Simulation summary

Formula; Symmetry; Case; Functional; Result
Pb2 S2 Se1 Sn2 Te1; C2/m; -; PET-OMat-S (machine-learned potential); elastic Debye temperature θD 180.3 K
EuHgPb; P63mc; (10-10) surface, 17.2 Å film; DFT-PBEsol; work function φ 4.17 eV